Calculated properties

| crystal | space group | system | functional | remark | result | measured |
|---|---|---|---|---|---|---|
| monoclinic MoWHf2N4 | C2/m, No. 12 | P = 1.5 GPa | PBEsol | - | volume 10.6 Å³ per atom | - |
| tetragonal SrNa$_2$GeS$_4$ | I$\bar{4}$2m, No. 121 | - | r2SCAN | - | computed band gap 2.95 eV | SrNa2GeS4 (trigonal): band gap 3.8 eV |
| cubic LiRbSe | F$\bar{4}$3m, No. 216 | - | PBE0 | - | computed band gap 3.53 eV | - |
| LiAg3O2 | Pn-3m | - | r2SCAN | - | density 6.952 g/cm³; mean distance to the nearest neighbour 2.414 Å; lattice constant a 5.574 Å; mean distance from the Ag site to its 4 nearest neighbours 2.414 Å | LiAg3O2 (Ibam): density 7.04 g/cm³ |
| tetragonal NbHfPb$_2$O$_6$ | P4/mmm, No. 123 | +2.4% biaxial strain in the (110) plane | PBEsol | - | density of states within about 0.2 eV of the Fermi level 0.371 states/eV per atom; energy relative to the unstrained cell 12.01 meV/atom; mean in-plane stress, positive in tension 5.988 GPa | - |
| rhombohedral Nb$_6$TaN$_7$ | R$\bar{3}$, No. 148 | - | r2SCAN | - | density of states within about 0.4 eV of the Fermi level 0.404 states/eV per atom | - |
| SbVSe4 | P-6m2 | +1% uniaxial strain along [11-20] | LDA | - | net magnetic moment 0.14 μB per atom | - |
| BaSc2HfO6 | P4/mmm | - | PBEsol | - | density 6.557 g/cm³; mean distance to the nearest neighbour 2.130 Å; lattice constant a 3.955 Å; lattice constant c 8.125 Å; mean distance from the Sc site to its 6 nearest neighbours 2.019 Å | - |
| rhombohedral Pb$_2$SSe | R$\bar{3}$m, No. 166 | +1.5% uniaxial strain along [0001] | PBE | - | lattice constant a 4.294 Å; lattice constant c 21.46 Å; density 7.636 g/cm³; mean distance to the nearest neighbour 3.038 Å; shortest distance from Pb to its first shell of neighbours 3.019 Å; longest distance from Pb to its first shell of neighbours 3.097 Å | - |
| hexagonal GdH$_3$O$_3$ | - | - | PBE | - | computed band gap 3.29 eV | - |
| orthorhombic Zr$_2$SrBaO$_6$ | Cmmm, No. 65 | - | SevenNet-0 (machine-learned potential) | - | volume 15.0 Å³ per atom | - |
| LaScO3 | P3m1 | - | LDA | - | static dielectric constant 22.1 | LaScO3 (Pnma): static permittivity 30 (298 K) |
| tetragonal AuPt | P4/mmm, No. 123 | -1% biaxial strain in the (110) plane | PBEsol | - | volume 15.9 Å³ per atom | - |
| trigonal HfMgCu$_2$Se$_4$ | P$\bar{3}$m1, No. 164 | - | MACE-MPA-0 (machine-learned potential) | - | bulk modulus 51 GPa | - |
| trigonal ReWSeTe$_3$ | P3m1, No. 156 | - | rev-vdW-DF2 | - | density 9.449 g/cm³; mean distance to the nearest neighbour 2.662 Å; lattice constant a 3.535 Å; lattice constant c 13.51 Å; mean distance from the Re site to its 6 nearest neighbours 2.615 Å | - |
| ZrHfSe$_2$Te$_2$ | - | two-dimensional crystal | PBE | doubtful | work function 4.78 eV | - |
| RuCo2PdSi8 | Pmmm | - | PBEsol | - | lowest optical phonon at the zone centre (negative if imaginary) 84.42 cm⁻¹ | - |
| tetragonal TiZrBa$_2$O$_6$ | P4mm, No. 99 | -1% uniaxial strain along [100] | rigid-ion Morse (force field) | doubtful | energy relative to the unstrained cell 1.142 meV/atom; uniaxial stress, positive in tension -2.674 GPa | - |
| cubic Nb$_3$Ta | Fm$\bar{3}$m, No. 225 | -1% biaxial strain in the (001) plane | PBEsol | - | density 10.99 g/cm³; mean distance to the nearest neighbour 2.826 Å; shortest distance from Nb to its first shell of neighbours 2.826 Å; longest distance from Nb to its first shell of neighbours 2.826 Å; strain normal to the (001) plane 1.095 % | - |
| orthorhombic TiCsOSe | Pmm2, No. 25 | - | SevenNet-0 (machine-learned potential) | - | formation energy -1.66 eV per atom | - |
| monoclinic NbBiSe$_4$ | Cm, No. 8 | - | SCAN | - | density of states within about 0.2 eV of the Fermi level 0.207 states/eV per atom | - |
| Sc3InN4 | C2/c | - | PBEsol | - | formation energy -1.48 eV per atom | - |
| 4H-Si | P63/mmc | - | GFN1-xTB (tight binding) | - | bulk modulus 83 GPa | Si (diamond, Fd-3m): bulk modulus 99 GPa |
| trigonal NbPt$_3$S$_4$Se$_4$ | P3m1, No. 156 | - | PBE+D3(BJ) | - | volume 19.0 Å³ per atom | - |